Simulation summary

Hf2ZrC3 [Immm] by GGA-PBEsol -> volume 12.4 Å³/atom